First-principles data

- amorphous HfO2 surface with an OH density of 6.7 nm⁻², HfCl4 adsorbed on a full inhibitor layer of pivalic acid (bound by tBuCOOH + OH* → C5H9O2* + H2O; 3.3 per nm²), 1.19 nm² slab cell, gas phase at 10 Pa: transition-state theory on optB88-vdW//r2SCAN+rVV10 (remark: not checked against measurements; it binds more strongly between the inhibitors; one patch of a glass that a learned potential made; rates may be too high at low temperature; with estimated vibrations) log10 of the equilibrium fractional coverage by the intact molecule, ignoring reactions (250 °C) -7.7
- bare TiN(100), tricarbonyl(trimethylenemethane)ruthenium adsorbed on a full inhibitor layer of 1-octanethiol (bound by OctSH → C8H17S* + ½ H2; 5.6 per nm²), less one molecule per cell,, 1.78 nm² cell: r2SCAN+rVV10 (remark: its electronic state is in doubt; the reference layer relaxed to a lower form) shortest distance from the molecule's H to an inhibitor's H 2.18 Å, height of the precursor's Ru above the undisturbed layer's top heavy atom 1.7 Å, net Bader charge of the adsorbed molecule -0.02 e
- Ru(0001) (clean surface), tricarbonyl(trimethylenemethane)ruthenium adsorbed on a full inhibitor layer of butylsilane (bound by SiH3(nBu) → SiC4H10* + H2; 6.3 per nm²), less one molecule per cell,, cell footprint 1.57 nm²: optB88-vdW//r2SCAN+rVV10 (remark: not checked against measurements; the reference layer relaxed to a lower form) molecular adsorption energy (negative if bound) -0.58 eV
- amorphous SiO2 surface with an OH density of 4.1 nm⁻², reaction [C8H17O3P]H* + MoO2Cl2 → [C8H17O3P]MoO2Cl* + HCl at a full inhibitor layer of octylphosphonic acid (bound by OctPO3H2 + OH* → PC8H18O3* + H2O; 4.1 per nm²), 1.45 nm² slab cell, gas phase at 10 Pa: transition-state theory on optB88-vdW//r2SCAN+rVV10 (remark: not checked against measurements; a chelated product may be lower; an unconfirmed saddle; one patch of a glass that a learned potential made; the slab has a lower form; with estimated vibrations) log10 of the reverse rate constant in s⁻¹ (400 °C) 11.3